Q: What does r²SCAN+rVV10 give for a top Sc atom (originally bonded to 5 F) carrying 2 PMe3 on ScF3(100), fivefold site (A = 1.62 nm² per surface cell) (remark: a state may be metastable; includes a rearrangement of the surface)?
A: The QTAIM charge of the Sc atom is 2.13 e, the summed ligand Bader charge is 0.33 e, the Δz(Sc), outward positive is 1.38 Å, the shortest bond length between the Sc atom and the surface is 2.05 Å and the N_b(Sc–surface), remaining is 5.

Task: estimate the r²SCAN result for Sc on the Ca site in cubic calcium fluoride (Fm-3m).
Answer: net atomic charge of Sc from Bader analysis, defect charge state +1 2.31 e, net atomic charge of Sc from Bader analysis, defect charge state 0 1.72 e and net atomic charge of Sc from Bader analysis, defect charge state -2 0.67 e

Task: estimate the r²SCAN result for Sc on the Ge site in tetragonal ordered Ge0.25Si0.75 (P-4m2) (alloy with an ordered atomic arrangement) (remark: may be far off, from a poor partition).
Answer: net atomic charge of Sc from Bader analysis, defect charge state +1 1.51 e, net atomic charge of Sc from Bader analysis, defect charge state 0 1.51 e and net atomic charge of Sc from Bader analysis, defect charge state -1 1.52 e

Q: What does r²SCAN+rVV10 give for a neutral Sc atom on Ga's site in H-covered 2×2 GaN(0001) with adsorbed N adatoms (lateral cell area of 1.05 nm²)?
A: The Bader charge of the Sc atom (in the top atomic layer (a covered site)) is 1.88 e, the Bader charge of the Sc atom (in the top atomic layer (a site that bears an adatom)) is 1.94 e, the Bader charge of the Sc atom (in the third atomic layer) is 1.92 e and the Bader charge of the Sc atom (in the fifth atomic layer) is 1.90 e.

Q: What does r²SCAN give for Sc on the Al site in CuAu-ordered Ga0.5Al0.5As (P-4m2) (alloy with an ordered atomic arrangement)?
A: The net atomic charge of Sc from Bader analysis, defect charge state 0 is 1.67 e.

Q: What does r²SCAN+rVV10 give for Sc on the W site in 2H-tungsten diselenide (remark: this charge state isn't settled)?
A: The net atomic charge of Sc from Bader analysis, defect charge state 0 is 1.62 e and the net atomic charge of Sc from Bader analysis, defect charge state -1 is 1.60 e.

Q: What does r²SCAN give for Sc on the Hf site in baddeleyite-type hafnium oxide?
A: The net atomic charge of Sc from Bader analysis, defect charge state +1 is 2.12 e and the net atomic charge of Sc from Bader analysis, defect charge state -1 is 2.12 e.